Simulation summary

| Crystal | Symmetry | Case | Method | Remark | Axial ⁹¹Zr hyperfine coupling b (A∥ = a + 2b) [MHz] |
|---|---|---|---|---|---|
| HfZrO4 | Pc | Ta on Hf's site next to Y on Zr's site, polar orthorhombic phase, Hf and Zr in alternate (001) planes, charge -1, spin 1/2, about C1 symmetry, nucleus: Zr with 7 O at 2.05 to 2.25 Å, 3.46 Å from the atom with the most spin | DD-PBE0 on HSE06 geometries | hardly checked against measurements for such a metal; the isotropic part lacks core polarization | -0.43 |
| monoclinic zirconia | P2_1/c, monoclinic | Mn_Zr, charge -1, spin 2, about C1 symmetry, nucleus: Zr with 7 O at 2.05 to 2.28 Å, 3.13 Å from the atom with the most spin | DFT-HSE06 | hardly checked against measurements for such a metal; the isotropic part lacks core polarization | -0.43 |
| zircon-type ZrSiO4 | - | Vac_O-H_i complex, charge -2, spin 1/2, about C1 symmetry, nucleus: Zr with 1 H at 2.02 Å and 7 O at 2.11 to 2.33 Å, 3.15 Å from the atom with the most spin | r²SCAN on HSE06 geometries | hardly checked against measurements for such a metal; the orbital term is left out, and may be large; the isotropic part lacks core polarization; in a test radical the isotropic part was over 25% off the all-electron value | -9.17 |